First-principles data

r2SCAN+rVV10 predicts that O$_{2}$H$_{4}$SeBr$_{2}$ (P1, No. 1) has a calculated lowest direct bandgap of 0.67 eV.
HSE06 hybrid DFT predicts that RbKMg$_{2}$P$_{2}$ (P4/nmm, No. 129) has a calculated lowest direct bandgap of 2.48 eV.